First-principles data

| Formula | Space group | Case | Method | Remark | Result |
|---|---|---|---|---|---|
| copper | Fm3̄m | randomly distributed O interstitials, 5.8 per 100 lattice sites | PBEsol | - | density 8.94 g/cm³; volume change from the perfect crystal with as many sites (uncertain by 0.5 points or more) 5.8 % |
| gaseous Ir(hfac)(CO)2 | - | hfac: hexafluoroacetylacetonate | PBE0-D3(BJ) | - | dipole moment 0.81 D; HOMO energy -7.57 eV; calculated HOMO-LUMO gap 4.36 eV; zero-point energy 226.3 kJ/mol; standard entropy at 298 K 555 J/(mol K) |
| Σ21 (4-21)[11-2] symmetric tilt grain boundary in diamond-cubic Si | - | - | PBEsol | from thin grains and few k-points, so it can be tenths of an eV off | calculated band gap 0.77 eV |
| gaseous LuBr2 | - | name: lutetium dibromide | binary-encounter-Bethe (BEB) theory on Hartree-Fock orbitals with an ωB97M-V threshold | not checked against measurements; Hartree-Fock's electronic state may differ from DFT's | total electron-impact ionization cross section at 8 eV 0.178 Å²; total electron-impact ionization cross section at 10 eV 0.535 Å²; total electron-impact ionization cross section at 12 eV 1.12 Å²; total electron-impact ionization cross section at 15 eV 3.44 Å²; total electron-impact ionization cross section at 20 eV 6.55 Å²; total electron-impact ionization cross section at 30 eV 9.88 Å² |
| IrSi(011) (Si termination, axes b < a < c) with a CHC adlayer | - | 1.57 nm² cell | rev-vdW-DF2 | not checked against measurements; lies above a mixture of thinner and denser layers in rev-vdW-DF2 | mean formation energy per adsorbate (8.9 per nm², against CH4(g) and H2(g)) 3.78 eV |
| O vacancy near the amorphous Hf₀.₅Zr₀.₅O₂/amorphous SiO₂ interface | - | 5.6 Å into the amorphous Hf0.5Zr0.5O2 from interface 1, at a site bonded to 3 Zr | HISS | one site in one model; not converged with the cell's size; a lower structure may be missing; the same calculation in HSE06 missed its lab check | effective correlation energy U (charge +1) 0.27 eV |
| oxygen-deficient antipolar Pbca ZrO₂ with cation fractions of 6.25% La and 6.25% Gd compensated by vacancies at 3.12% of the oxygen positions | - | stress-free, one quasi-random Zr28La2Gd2O62 cell | HSE06 on r²SCAN+rVV10 geometries | not checked against measurements; the polar phase is strongly distorted; 4f levels left out | highest filled level relative to the polar Pca21 phase's (aligned at the anions) -0.10 eV; lowest empty level relative to the polar Pca21 phase's (aligned at the anions) 0.08 eV |
| RhO(MeCp) adsorbed on Rh(211) | - | - | optB88-vdW//rev-vdW-DF2 | the same calculation in rev-vdW-DF2 missed its lab check | formation energy (against Rh(s), CH4(g), H2O(g) and H2(g)) 4.71 eV |